We ran r2SCAN-D4//ωB97X-D3(BJ) on the gas-phase DEA channel InF$_3$(thf) + e⁻ → F⁻ + InF$_2$(thf) (thf: tetrahydrofuran) (remark: not checked against measurements) and found that its thermodynamic energy threshold E$_{thr}$ at 0 K is 1.36 eV.
We ran r2SCAN+rVV10 on polar orthorhombic (Pca21) HfO$_2$ ((111) film at -3% biaxial strain, uniform polarization reversal with the polar and spacer layers swapping roles) (remark: not checked against measurements) and found that its polarization switching barrier is 48.2 meV per formula unit, its switched charge density along c divided by two (P$_s$) is 60.0 μC cm⁻² and its out-of-plane P$_s$ is 36.2 μC cm⁻².